At the rev-vdW-DF2 on r²SCAN+rVV10 geometries level, one CO2 molecule in phosphosilicate glass (P/Si molar ratio 0.125, simulated as Si32P4O74) (lowest-energy site in one cell, centered 2.98 Å from the nearest atom of the pristine glass, shortest contact C–O 2.97 Å) (remark: not checked against measurements; the glass is a bond-switching model) shows a solution energy E_sol (gas-phase reference, negative = bound) of -0.46 eV.